Computed values

| Formula | System | Theory | Remark | Result |
|---|---|---|---|---|
| Mn diffusion along the coincidence interface of Cu(111) with Si-terminated 3C-SiC(111) | surface cell ratio 13:9, misorientation 13.9°, ε1 = -1.4% and ε2 = -1.4% in SiC | PBEsol | the same calculation in r2SCAN missed its lab check; an idealized interface | segregation energy from the Cu lattice interior, most stable bulk site as reference (negative = stable segregation) -0.34 eV |
| α-cristobalite SiO2(101) with 4.9 single silanols per nm² | C atom (bonded to 3 H and C; one of 5 alike) of intact adsorbed Nb(OEt)5, coverage 0.61 per nm² | r2SCAN+rVV10 | - | bond distance R(C–H) 1.09 Å; r(C-C) 1.52 Å; vertical offset Δz from the highest non-H atom of the pre-adsorption surface 1.3 Å |
| amorphous In-Zn mixed oxide with a molar In-to-Zn ratio of 1:3 | O atom (bonded to 2 In and 2 Zn at 1.93 to 2.24 Å), melt-quench model no. 3, without defects | LAK on r2SCAN geometries | such values missed their lab check; a learned potential made the glass | ¹⁷O NMR quadrupolar coupling parameter C_Q 1.48 MHz |
| non-crystalline In–Ga–Zn oxide with [In]:[Ga]:[Zn] = 4:2:3 | Zn atom (neighbours O at 1.90, 1.91, 2.07 and 2.42 Å; nearest metal Zn at 2.85 Å; 2.22 Å from the defect) at an O vacancy (charge +1; the missing O was bonded to 1 In, 1 Ga and 2 Zn; nearest metals Ga at 1.9 Å, Zn at 2.2 Å, Zn at 2.2 Å, In at 2.9 Å and Ga at 3.2 Å) | LAK on r2SCAN geometries | not checked against measurements; a learned potential made the glass; the isotropic part lacks core polarization; this form is never the stable one in HSE06 | Fermi contact term a_iso for ⁶⁷Zn 34.3 MHz; ⁶⁷Zn hyperfine tensor eigenvalue closest to zero 28.9 MHz; intermediate-magnitude principal value of the ⁶⁷Zn hyperfine tensor 30.0 MHz; largest-magnitude principal component of the zinc-67 hyperfine interaction 44.1 MHz |